Task: estimate the r2SCAN result for Al substituting for Ti at the Σ5 (310)[001] symmetric tilt grain boundary in rock-salt TiN (substituting on the most open Ti site, one solute atom per 0.57 nm²) (remark: not checked against measurements).
Answer: impurity segregation energy with respect to a substitutional lattice site in bulk TiN (negative if bound) 0.47 eV